formula	space group	case	functional	remark	result
an extra Sb atom in hydrogenated amorphous silicon nitride (SiN:H) with 20% H	-	charge +3, Fermi level at mid-gap, mean over cells' lowest sites	HSE06 on r2SCAN geometries	not checked against measurements; the glass is a bond-switching model; the guest binds to a flaw of the glass in some cells	solution energy relative to a free antimony atom 2.79 eV
SiC	P63mc	polytype 4H, tensile axis [10-10], other σij = 0	DFT (r2SCAN)	-	true stress σ at a tensile strain of 1% 4.93 GPa; true stress σ at a tensile strain of 2.5% 12.1 GPa; true stress σ at a tensile strain of 5% 23.2 GPa; true stress σ at a tensile strain of 7.5% 33.0 GPa; true stress σ at a tensile strain of 10% 41.3 GPa; true stress σ at a tensile strain of 12.5% 47.8 GPa
amorphous Si3N4 film surface with NH2 and NH site densities of 4.3 and 4.3 nm⁻², respectively	-	HfCl4 adsorbed on a full inhibitor layer of 1,2,4-triazole (bound by triazole + NH2* → C2H2N3* + NH3; 3.4 per nm²), less one molecule per cell,, lateral cell area: 1.16 nm²	HSE06-D3(BJ)//r2SCAN+rVV10	not checked against measurements; one patch of a glass that a learned potential made; the slab has a lower form	energy change on adsorption of the intact molecule (negative if bound) -2.07 eV
otherwise clean Si(001)-2×1 with its in-plane lattice constant strained by −1.5%	-	reaction SiH2* → SiH* + H* (decomposition of an adsorbed fragment; the group's H moves to a surface Si atom that is two bonds from its site) bridging the two atoms of one dimer (Si and Si), 2.29 nm² slab cell	r2SCAN+rVV10	the path was followed in a higher electronic state	product-state bond length of the newly formed H–Si bond 1.49 Å
short-circuited WN(0001)/Hf0.5Zr0.5O2(111)/WN(0001) capacitor with a polar Pca2_1 film and W-terminated electrodes	-	ferroelectric: ordered alloy, 6 cation layers, single domain, electrodes: NiAs-type WN strained to the ferroelectric, interfaces: abrupt, polarization reference: cubic fluorite	r2SCAN+rVV10	this method missed its lab check; includes any change in the interface's bonding	ΔφBn on switching P from pointing toward the electrode to pointing away from it -0.63 eV; electron barrier change ΔΦn upon switching, scaled to the thick-film limit (polarization away from the electrode minus toward it) -0.49 eV; effective electrode screening length (λ_eff) -0.068 Å
gas-phase dissociative ionization e⁻ + HiPr-amd → (CH3)2CHNC(CH3)NH + iPr⁺ + 2 e⁻	-	parent molecule: N,N'-diisopropylacetamidine	r2SCAN-D4//ωB97X-D3(BJ)	-	0 K thermochemical threshold energy 10.43 eV
wet-etch step in which aqueous F⁻ breaks the Si-O bond of the SiO2 cluster model SiF3-OSi(OH)2F	-	associative pathway, 3 additional explicit waters, etchant concentration 1 mol/L	ωB97M-V/SMD//B3LYP-D4	this method missed its lab check	electronic energy of the pre-reaction complex with respect to the separated reactants -74.3 kJ/mol; electronic energy of INT1 (adduct) relative to the isolated reactants -129.4 kJ/mol; Eel(TS2, Si–O forming) − Eel(separated reactants) -112.0 kJ/mol; electronic energy of the second reaction intermediate (adduct) measured from the reactants at infinite separation -137.5 kJ/mol; electronic energy of the third transition state relative to the separated reactants (Si-O breaks and 2 H transfers) -86.9 kJ/mol; ΔEel(separated reactants → product complex) -125.5 kJ/mol
bulk ferroelectric Hf0.5Zr0.5O2 (Pca2_1)	-	ordered alloy, at -2% biaxial strain in its (001) plane	r2SCAN+rVV10	not checked against measurements	edge a of its 12-atom cell 5.140 Å; edge b of its 12-atom cell 4.934 Å; edge c of its 12-atom cell 5.127 Å
single Bi adatom on suspended graphene containing a divacancy with its 4 edge atoms alternately replaced by N and O	-	-	rev-vdW-DF2 on r2SCAN+rVV10 geometries	the same calculation in r2SCAN+rVV10 missed its lab check; may not be converged; the highest hop lies on one face, not in the crossing	saddle-point energy for passing through, measured from the free-atom limit 0.81 eV; transition-state energy for passing through the sheet, relative to an adatom on the pristine sheet 0.99 eV
Co impurity at the hcp Ru (11-22)[1-100] symmetric tilt GB	-	with 1.06 solute atoms per square nanometre	DFT (r2SCAN)	this method missed its lab check	impurity segregation energy at its preferred segregation site, relative to its preferred site in bulk ruthenium (negative if bound) -0.16 eV
Ag + Au system (two neutral atoms in free space)	-	lowest electronic state found, interaction energy divided by the bare nuclear Coulomb repulsion	scalar-relativistic r2SCAN	not checked against measurements	ratio of the interatomic potential to the unscreened nuclear Coulomb repulsion at 0.9 Å 0.00782; ratio of the interatomic potential to the unscreened nuclear Coulomb repulsion at 1 Å 0.00551; ratio of the interatomic potential to the unscreened nuclear Coulomb repulsion at 1.1 Å 0.00391; ratio of the interatomic potential to the unscreened nuclear Coulomb repulsion at 1.2 Å 0.00277; ratio of the interatomic potential to the unscreened nuclear Coulomb repulsion at 1.3 Å 0.00194; ratio of the interatomic potential to the unscreened nuclear Coulomb repulsion at 1.4 Å 0.00135
methylated a-SiO2 representing SiOCH, with surface densities of 2.8 nm⁻² for Si-CH3 and 1.4 nm⁻² for OH	-	reaction OH* + BuNH2 → C4H10N* + H2O (BuNH2 = butylamine), lateral cell area: 1.45 nm²	ωB97M-V//r2SCAN+rVV10	not checked against measurements; one patch of a glass that a learned potential made; the slab may have a lower form	reaction energy from the separated reactants to the adsorbed products -0.30 eV; overall energy change of reaction from isolated reactants to isolated products 0.09 eV; desorption energy of the gaseous by-product 0.39 eV
ZnGaInO4	P2/m	niobium-for-gallium substitution, +2 charge state, Ga and Zn arranged in ordered rows	DFT (r2SCAN)	-	q_Bader(O) for one atom 1.8 Å from the defect center -1.18 e; mean Bader charge per atom for 3 O atoms lying 1.9 Å from the defect center -1.23 e; q_Bader(O) for one atom 2.2 Å from the defect center -1.32 e; q_Bader(Ga) for one atom 3.3 Å from the defect center 1.90 e; mean Bader charge per atom for 2 Zn atoms lying 3.3 Å from the defect center 1.32 e; mean Bader charge per atom for 2 Ga atoms lying 3.4 Å from the defect center 1.93 e
chlorine atom adsorbed on the clean (110) facet of In0.5Ga0.5As	-	areal density of adsorbates: 0.69 nm⁻²	rev-vdW-DF2//r2SCAN+rVV10	the same calculation in r2SCAN+rVV10 missed its lab check; the alloy is an ordered stand-in	electronic adsorption energy ΔE_ads, exothermic negative -2.59 eV; energy of adsorption from half an isolated Cl2 molecule -1.18 eV
interstitial O atom beneath the Rh(110) surface	-	areal oxygen concentration 1.6 nm⁻², lowest-energy configuration with the atom in the first 2.15 Å below the surface	r2SCAN+rVV10 on rescaled rev-vdW-DF2 geometries	the same calculation in rev-vdW-DF2 missed its lab check on pure metals	absorption energy E_abs (O from gaseous H2O minus H2, negative values exothermic) 3.22 eV; ΔE vs. O(ads) 3.08 eV
W (110), bare	-	reaction [C5H7O2]* + Ru(tmm)(CO)3 → [C5H7O2]Ru(tmm)(CO)2* + CO (Ru(tmm)(CO)3 = tricarbonyl(trimethylenemethane)ruthenium) at a full inhibitor layer of acetylacetone (enol) (bound by Hacac → C5H7O2* + ½ H2; 2.7 per nm²), lateral cell area: 1.48 nm²	r2SCAN+rVV10	not checked against measurements; a higher saddle may lie on the way; the top may be a constrained point on the way into the layer	TS energy relative to separated reactants 2.16 eV